Computed values

[r²SCAN] La1 N4 Ta5 [Pmmm]: energy of formation = -1.08 eV per atom
[r2SCAN+rVV10] Se4 W1 Zr1 [P1] (remark: without spin-orbit coupling): calculated band gap = 0.08 eV